compound, space group, case, theory, defect-related photoluminescence (PL) peak energy [eV], classical barrier for nonradiative carrier capture [eV]
HfZrN2IBr, Pm, C on N's site, "r2SCAN+rVV10, against HSE06's band edges", 1.92, 2.82